Computed values

## Ag2SiO3 (P212121)
r2SCAN results
r2SCAN-calculated ε_inf: 4.34

## As2Te2S (R-3m)
r2SCAN results
r2SCAN-calculated ε_inf: 36.55

## Ag2CdSiTe3Se (Cm)
r2SCAN results
r2SCAN-calculated ε_inf: 8.81

## Sb2TeSe2 (R3m)
r2SCAN results
r2SCAN-calculated ε_inf: 25.58

## sodium tantalum sulfide NaTaS2 (P63/mmc)
r2SCAN results
r2SCAN-calculated ε_inf: 10.10

## silver indium gallium sulfide Ag2InGaS4 (I-4)
r2SCAN results
r2SCAN-calculated ε_inf: 6.39

## zinc tin niobium oxide ZnSn3Nb2O9 (Cm)
r2SCAN results
r2SCAN-calculated ε_inf: 5.51

## RbSb2Se4 (P-1)
r2SCAN results
r2SCAN-calculated ε_inf: 9.31

## rooseveltite (BiAsO4)
r2SCAN results
r2SCAN-calculated ε_inf: 4.55

## brownmillerite Sr2In2O5 (Ima2)
r2SCAN results
r2SCAN-calculated ε_inf: 3.86

## Ge2SiSe6 (I-42d)
r2SCAN results
r2SCAN-calculated ε_inf: 6.63

## rhombohedral AlBiO3
r2SCAN results
r2SCAN-calculated ε_inf: 5.51